DFT results

compound  symmetry  system  theory  remark  result
MgCu4In  F-43m, cubic  Al_In, 1 of 4 replaced  r2SCAN  -  substitution energy -0.1 eV
NiWO4  P2/c  Pb substituting for Ni, 1 in 4  r2SCAN  not the ground state  net spin moment of the cell 6 μB; largest spin moment on one atom 1.705 μB
BaScCuTe3  P21/m  -  HSE06  -  calculated band gap 0.9 eV
(110) Ti5WMn4 surface  P4/mmm, tetragonal  film thickness 8.4 Å  MACE-MPA-0 (machine-learned potential)  -  surface energy 2.2 J/m2
B6P3AsSb2  Cm, monoclinic  P_B^0 (next to 4 P), 36-site supercell  vdW-DF2  -  calculated widest gap near the Fermi level 0.440 eV; calculated gap between filled and empty levels 0.000 eV
(100) Hf2Si surface  I4/mcm, tetragonal  film thickness 9.8 Å  PBEsol  -  density of states within about 0.2 eV of the Fermi level 0.703 states/eV per atom
Cu2HgSnTe4  I-42m  Mn substituting for Hg, 1 in 4  B3PW91  doubtful  calculated gap between filled and empty levels 0.186 eV
AgBiF4  I41md  Sn substituting for Bi, 1 in 4  AM05  doubtful  calculated widest gap near the Fermi level 1.225 eV
BaZrN2  I-42d, tetragonal  C_N, 25% C doping  AM05  -  net spin moment of the cell 0.991 μB; largest spin moment on one atom 0.307 μB
Cs2ZnSnTe4  I-42m  -  HSE06  -  elastic constant C44 6.55 GPa; Poisson's ratio (Hill average) 0.267; longitudinal speed of sound in a polycrystal 2.267 km/s; transverse speed of sound in a polycrystal 1.279 km/s; elastic Debye temperature 124.3 K
(111) Ca8Rh surface  Fm-3m, cubic  film thickness 6.4 Å  MGGAC  doubtful  density of states within about 0.2 eV of the Fermi level 0.793 states/eV per atom
(101) Nb8Ru surface  I4/mmm, tetragonal  film thickness 9.2 Å  HSE06  -  density of states within about 0.2 eV of the Fermi level 0.733 states/eV per atom
ordered Cd0.8Zn0.2Te  I-4, tetragonal  Zn_i^0, 30-site supercell  PBEsol  -  largest shift of a host atom 0.103 Å
Cd2P2O7  P-1, triclinic  -  DD-RSH-CAM  -  calculated widest gap near the Fermi level 7.008 eV; calculated gap between filled and empty levels 7.008 eV
(100) CdHgSSe surface  Pmn21, orthorhombic  film thickness 8.5 Å  BEEF-vdW  -  electron affinity 4.8 eV
(100) η-AuSn4 surface  Ccce, orthorhombic  film thickness 13.1 Å  r2SCAN  -  work function 4.3 eV
ScHfMo4  F-43m, cubic  Ta_Mo, 1 of 16 replaced  HSE06  -  density of states within about 0.4 eV of the Fermi level 0.724 states/eV per atom
Hf5Co4Zn  P4/mmm, tetragonal  -  MACE-MPA-0 (machine-learned potential)  -  elastic constant C44 51.72 GPa; Poisson's ratio (Hill average) 0.337; longitudinal speed of sound in a polycrystal 4.061 km/s; transverse speed of sound in a polycrystal 2.015 km/s; elastic Debye temperature 266.7 K
NaFeP  P4/nmm, tetragonal  -  r2SCAN  -  volume 16 Å³/atom
VPt2S4Te2  C2/m, monoclinic  atomically thin sheet, 1 monolayer  r2SCAN+D3(BJ)  doubtful  density of states within about 0.2 eV of the Fermi level 0.154 states/eV per atom; spin polarisation near the Fermi level 70.61 %; largest spin moment on one atom 1.360 μB
(010) LuO2 surface  C2/m, monoclinic  film thickness 7.1 Å  r2SCAN+SOC  -  calculated smallest direct gap 3.080 eV
Y6NiSn2  P-62m  -  r2SCAN+SOC  -  density of states within about 0.4 eV of the Fermi level 1.231 states/eV per atom
Pd7Ag5  Pmm2, orthorhombic  -  r2SCAN  -  density of states within about 0.4 eV of the Fermi level 0.754 states/eV per atom
orthorhombic PtSi  -  -  r2SCAN  -  bulk modulus 188 GPa